Calculated properties

* Tm2Ni3In5 (150) (Cmc21), spin-restricted: r2SCAN surface energy 1.24 J/m2
* ZrCuSiAs (103) (P4/nmm): r2SCAN surface energy 1.49 J/m2
* MgAl2GeN4 (010) (Pmn21): r2SCAN surface energy 1.99 J/m2
* ErPbH (11-20) (P-6m2): r2SCAN+rVV10 surface energy 1.15 J/m2
* Cs2(N3)Cl (201) (P4/mbm): r2SCAN+rVV10 surface energy 0.29 J/m2
* ScAl3N4 (Amm2), (011) surface: r2SCAN (remark: may be polar) surface energy 2.57 J/m2
* Co3ZnB2 (11-2) (C2/m): r2SCAN surface energy 2.24 J/m2
* Co3Ni2 (R-3m), (0001) surface: r2SCAN surface energy 2.03 J/m2